Crystal	Symmetry	System	Functional	Remark	Hole conductivity effective mass (directional harmonic mean) [m_e]
ZnCdC2O6	R32	2 + 2 superlattice	rVV10	-	2.098
Li2AgAuPd2O4	Pmm2	2 + 2 superlattice	DFT (LDA)	doubtful: the gap is so narrow that the bands may be inverted	0.479
SnHfSrBaO6	R-3m	2:2 superlattice	DFT-PBE	-	1.164
Sn2ZrHfS4Se4	P3m1	2:2 superlattice	rev-vdW-DF2	-	0.615